Simulation summary

Q: What does r2SCAN+U give for monoclinic CrLi2O3 [C2/c]?
A: The calculated min. direct gap is 1.93 eV.